Crystal & Symmetry & Method & Result \\
\hline
orthorhombic TiW$_5$ & Cmmm, No. 65 & r²SCAN & resistivity × MFP, worst axis 10.2 ×10⁻¹⁶ Ω m² \\
orthorhombic La$_3$Cu$_{11}$ & Immm, No. 71 & r²SCAN & reflectance at a wavelength of 450 nm 52 %; reflectance at a wavelength of 550 nm 54 %; reflectance at a wavelength of 633 nm 62 %; reflectance at a wavelength of 650 nm 63 % \\